DFT results

According to vdW-DF2, Cr(CO)6/W(110), clean surface (coverage 0.88 per nm², intact) (remark: the same calculation in r2SCAN+rVV10 missed its lab check; at best metastable, as a reacted form is lower in r2SCAN+rVV10) has an adsorption energy (negative if bound) of -1.72 eV.
According to DD-PBE0 on HSE06 geometries, the Sb-C pair (Sb_Si–C_i) in diamond cubic Si in No. 227 (charge 0, spin 1/2, about Cs symmetry, nucleus: Si with 1 C at 1.77 Å and 2 Si at 2.29 Å, with the most spin) (remark: the isotropic part lacks core polarization) has an isotropic ²⁹Si hyperfine coupling a of -101 MHz and an axial ²⁹Si hyperfine coupling b (A∥ = a + 2b) of -37.7 MHz.